Computed values

hydroxylated α-Al2O3(0001), with 15.3 bridging OH per nm², surface Al atom (bonded to 5 O; 1.3 Å below the adsorbate-free surface's top heavy atom) beside intact adsorbed SnBr4, coverage 0.73 per nm² by HSE06 ΔSCF on r2SCAN+rVV10 geometries (remark: its lab check passed, but had no case like this; its calibration, in a metal, may not carry over; a bond of the surface opens) => Al 2p3/2 core-electron binding energy (CEBE) from the adsorbate-free substrate's vacuum level on a scale anchored to one measured line 77.93 eV